Computed values

[GGA-PBEsol] ZnAgZr4(110) in P4/mmm, 4.6 Å thin film: surface energy σ = 1.74 J m⁻²
[GGA-PBEsol] Pt2YMg in P4/mmm: enthalpy of formation = -0.97 eV/atom
[vdW-DF-C09] NiIr(100) in I41/amd, 7.3 Å thin film: calculated energy band gap = 0.00 eV
[PET-OMAD-S (machine-learned potential)] Rh3Cu in R-3m: enthalpy of formation = 0.03 eV/atom
[rVV10] Sb6S4Te5 in Cm (remark: doubtful: the gap is so narrow that the bands may be inverted): conduction-band effective mass = 0.15 mₑ
[PBEsol+DMFT] FeCo3 in R-3m: long-time d-shell moment in the paramagnet (maximum over sites) = 1.282 Bohr magnetons, maximum short-time (τ = 0) d-shell moment = 2.172 Bohr magnetons, m*/m_band = 2.182
[HSE] Ra2TeF2 in I4/mmm: calculated energy band gap = 3.30 eV
[HSE06+D3(BJ)] PtTiSe3Te in P3m1, neutral point defect H(i), cell size N_atoms = 24: electronic DOS in a window of about ±0.4 eV centered on the Fermi energy = 0.290 states/eV per atom
[GGA-PBEsol] Ga4Zn3PdSr2 in C222, point defect Sn(Zn) (5-fold site), substitution level 1/9: electronic DOS in a window of about ±0.4 eV centered on the Fermi energy = 0.437 states/eV per atom
[HISS] Sn2MnZr6 in P-62m: electronic DOS in a window of about ±0.4 eV centered on the Fermi energy = 0.759 states/eV per atom
[AM05] In5Ga2P3As4 in Cm: calculated highest occupied to lowest unoccupied eigenvalue gap = 0.028 eV
[HSE] ordered ZnSe0.75Te0.25 in Amm2, neutral point defect Va(Zn) (next to 4 Se), 32 atoms per supercell, pure elements as reference (remark: doubtful: it includes the strain energy of another functional's geometry): formation energy E_f = 3.98 eV